When an O atom (bonded to 1 In, 1 Ga and 1 Zn at 1.85 to 2.16 Å) in InGaZnO4 (amorphous, low density, 5.24 g/cm³) (defect-free, melt-quenched sample 7) is calculated with r2SCAN with semicore states (remark: such values missed their lab check; a learned potential made the glass), the quadrupole coupling C_Q of ¹⁷O is 5.13 MHz.
We ran LAK on r2SCAN geometries on an O atom (bonded to 3 In; 2.78 Å from the defect) at interstitial H (charge -1; as H on metal; nearest metals In at 1.8 Å, In at 1.8 Å, In at 3.2 Å, In at 3.3 Å and In at 3.5 Å) in non-crystalline In–Ga–Zn oxide with [In]:[Ga]:[Zn] = 10:1:1 (remark: such values missed their lab check; a learned potential made the glass; usually not the lowest form at this charge; includes a lasting rearrangement of the glass) and found that its quadrupole coupling C_Q of ¹⁷O is 3.24 MHz.
When an O atom (bonded to 3 Ga; 2.68 Å from the defect) at interstitial H (charge -1; as a hydroxyl; nearest metals Ga at 2.5 Å, Ga at 2.5 Å, Ga at 2.6 Å, Ga at 2.7 Å and Ga at 2.7 Å) in amorphous Ga2O3 is calculated with LAK on r2SCAN geometries (remark: such values missed their lab check; a learned potential made the glass; metals trap two of the electrons, and in HSE06 such forms are almost never as stable as charge +1; includes a lasting rearrangement of the glass), the quadrupole coupling C_Q of ¹⁷O is 5.22 MHz.
When an O atom (bonded to 2 Ga and 1 Zn; 2.65 Å from the defect) at interstitial H (charge -1; as H on metal; nearest metals Zn at 1.7 Å, Ga at 1.7 Å, Ga at 3.1 Å, Ga at 3.4 Å and Zn at 3.5 Å) in non-crystalline In–Ga–Zn oxide with [In]:[Ga]:[Zn] = 2:2:1 is calculated with HSE06 on r2SCAN geometries (remark: such values missed their lab check; a learned potential made the glass; usually not the lowest form at this charge), the quadrupole coupling C_Q of ¹⁷O is 5.44 MHz.
When an O atom (bonded to 1 In, 1 Ga and 1 Zn; 2.74 Å from the defect) at an O vacancy holding one H (charge +1; as H on metal; the missing O was bonded to 1 In and 2 Ga; nearest metals In at 1.9 Å, Ga at 2.4 Å, Ga at 2.7 Å, Zn at 3.2 Å and Zn at 3.3 Å) in non-crystalline In–Ga–Zn oxide with [In]:[Ga]:[Zn] = 2:1:1 is calculated with HSE06 on r2SCAN geometries (remark: such values missed their lab check; a learned potential made the glass), the quadrupole coupling C_Q of ¹⁷O is 5.75 MHz.
When an O atom (bonded to 2 In and 2 Zn; 2.78 Å from the defect) at an O vacancy holding one H (charge +1; as H on metal; the missing O was bonded to 1 In and 3 Zn; nearest metals Zn at 1.9 Å, Zn at 2.0 Å, Zn at 2.2 Å, In at 2.4 Å and Zn at 3.0 Å) in a-InZnO (In:Zn = 1:1) is calculated with r2SCAN (remark: such values missed their lab check; a learned potential made the glass), the quadrupole coupling C_Q of ¹⁷O is -2.21 MHz and the field-gradient asymmetry η is 0.82.
We ran r2SCAN with semicore states on an O atom (bonded to 1 In and 2 Ga at 1.84 to 2.12 Å) in non-crystalline In–Ga–Zn oxide with [In]:[Ga]:[Zn] = 1:3:2 (defect-free, melt-quenched sample 3) (remark: such values missed their lab check; a learned potential made the glass) and found that its quadrupole coupling C_Q of ¹⁷O is 5.68 MHz.
When an O atom (bonded to 1 In and 2 Ga; 3.20 Å from the defect) at an O vacancy holding two H (charge +2; as one H on metal and a hydroxyl; the missing O was bonded to 3 In and 1 Ga; nearest metals Ga at 1.7 Å, In at 2.3 Å, In at 2.6 Å, In at 2.9 Å and In at 3.3 Å) in non-crystalline In–Ga–Zn oxide with [In]:[Ga]:[Zn] = 3:1:1 is calculated with HSE06 on r2SCAN geometries (remark: such values missed their lab check; a learned potential made the glass), the quadrupole coupling C_Q of ¹⁷O is 5.17 MHz.
We ran r2SCAN on an O atom (bonded to 1 In and 3 Zn at 2.01 to 2.11 Å) in non-crystalline In–Ga–Zn oxide with [In]:[Ga]:[Zn] = 3:1:2 (defect-free, melt-quenched sample 6) (remark: such values missed their lab check; a learned potential made the glass) and found that its quadrupole coupling C_Q of ¹⁷O is -2.00 MHz and its field-gradient asymmetry η is 0.66.
We ran r2SCAN on an O atom (bonded to 3 Zn; to 4 Zn without the defect; 2.55 Å from the defect) at an O vacancy holding one H (charge +1; as H on metal; the missing O was bonded to 1 In and 4 Zn; nearest metals Zn at 1.8 Å, Zn at 2.2 Å, In at 2.2 Å, Zn at 2.6 Å and Zn at 2.7 Å) in a-InZnO (In:Zn = 1:5) (remark: such values missed their lab check; a learned potential made the glass) and found that its quadrupole coupling C_Q of ¹⁷O is 3.23 MHz and its field-gradient asymmetry η is 0.10.
We ran r2SCAN on an O atom (bonded to 1 In, 1 Ga and 1 Zn; 2.18 Å from the defect) at interstitial H (charge +1; as a hydroxyl; nearest metals Ga at 2.3 Å, Zn at 2.4 Å, Ga at 2.5 Å, Ga at 2.9 Å and In at 3.3 Å) in non-crystalline In–Ga–Zn oxide with [In]:[Ga]:[Zn] = 2:1:2 (remark: such values missed their lab check; a learned potential made the glass; includes a lasting rearrangement of the glass) and found that its quadrupole coupling C_Q of ¹⁷O is 5.09 MHz and its field-gradient asymmetry η is 0.59.
When an O atom (bonded to 2 Ga and 1 Zn; 3.01 Å from the defect) at an O vacancy (charge +2; the missing O was bonded to 1 In, 2 Ga and 1 Zn; nearest metals Zn at 2.3 Å, In at 2.6 Å, Ga at 2.8 Å, Ga at 2.9 Å and Ga at 3.1 Å) in non-crystalline In–Ga–Zn oxide with [In]:[Ga]:[Zn] = 1:3:6 is calculated with r2SCAN (remark: such values missed their lab check; a learned potential made the glass), the quadrupole coupling C_Q of ¹⁷O is 5.36 MHz and the field-gradient asymmetry η is 0.56.
When an O atom (bonded to 2 In and 1 Ga; 2.46 Å from the defect) at an O vacancy (charge +2; the missing O was bonded to 1 In, 2 Ga and 1 Zn; nearest metals In at 2.2 Å, Ga at 2.2 Å, Ga at 2.4 Å, Zn at 3.1 Å and Ga at 3.2 Å) in non-crystalline In–Ga–Zn oxide with [In]:[Ga]:[Zn] = 4:2:3 is calculated with LAK on r2SCAN geometries (remark: such values missed their lab check; a learned potential made the glass; the structure isn't a minimum in HSE06), the quadrupole coupling C_Q of ¹⁷O is 5.27 MHz.
We ran LAK on r2SCAN geometries on an O atom (bonded to 1 In and 2 Ga; 3.58 Å from the defect) at interstitial H (charge -1; as H on metal; nearest metals Ga at 1.7 Å, In at 2.0 Å, Ga at 2.7 Å, In at 3.3 Å and In at 3.3 Å) in a-InGaO (In:Ga = 1:1) (remark: such values missed their lab check; a learned potential made the glass; usually not the lowest form at this charge) and found that its quadrupole coupling C_Q of ¹⁷O is 4.18 MHz.
When an O atom (bonded to 2 In and 1 Ga; 2.69 Å from the defect) at an O vacancy (charge +2; the missing O was bonded to 2 In, 1 Ga and 1 Zn; nearest metals Zn at 2.5 Å, In at 2.8 Å, Ga at 2.8 Å, In at 3.3 Å and In at 3.5 Å) in non-crystalline In–Ga–Zn oxide with [In]:[Ga]:[Zn] = 3:2:1 is calculated with HSE06 on r2SCAN geometries (remark: such values missed their lab check; a learned potential made the glass; includes a lasting rearrangement of the glass; the sign means little, as η is near 1), the quadrupole coupling C_Q of ¹⁷O is 2.87 MHz.
We ran LAK on r2SCAN geometries on an O atom (bonded to 2 Ga and 1 Zn at 1.91 to 1.92 Å) in amorphous In-Ga-Zn oxide (In:Ga:Zn = 1:2:1) (defect-free, quenched sample 1) (remark: such values missed their lab check; a learned potential made the glass) and found that its quadrupole coupling C_Q of ¹⁷O is 2.82 MHz.